PBE gives Al3Cu [P-3m1] a density of states within about 0.2 eV of the Fermi energy of 0.329 states/eV per atom.